DFT results

GGA-PBEsol gives BaCrPO6 [P312] (remark: without LO-TO splitting) a highest zone-center phonon frequency of 764 cm⁻¹.

MACE-MPA-0 (machine-learned potential) gives CoFePtNi [P4mm, No. 99] (remark: without LO-TO splitting) a highest zone-center phonon frequency of 216 cm⁻¹.